First-principles data

Crystal; Symmetry; Case; Method; Result
half-Heusler ZrRhBi; -; biaxially strained by +2% in the (001) plane, cell otherwise fixed; PBEsol; frequency of the lowest Γ-point optical mode (negative values denote imaginary frequencies) 146.6 cm⁻¹
Li₂YLuSeS₃; Pm; -; r²SCAN; "frequency of the lowest Γ-point optical mode (negative values denote imaginary frequencies) 68.69 cm⁻¹; average ε_∞ 5.537; directionally averaged long-wavelength refractive index 2.353"
HfSn4S6Se4; P3m1; -; PET-OMat-S+D3(BJ) (machine-learned potential); frequency of the lowest Γ-point optical mode (negative values denote imaginary frequencies) 14.50 cm⁻¹
PdNi2Ga; P4/mmm; -; PBEsol; frequency of the lowest Γ-point optical mode (negative values denote imaginary frequencies) 125.9 cm⁻¹